| formula | space group | system | method | DOS within ~0.4 eV of E_F [states/eV per atom] |
|---|---|---|---|---|
| Sn₃Se₄ | #55 | - | mBEEF | 0.108 |
| YRu₄Si₆ | #121 | - | AM05 | 0.376 |
| ordered LaAs₀.₁₂₅P₀.₃₇₅Sb₀.₅ | #139 | on the lattice of Y8AsP3Sb4 | WC | 0.202 |
| LiCa5Zn5Sn | Imm2 | - | DFT-PBEsol | 0.549 |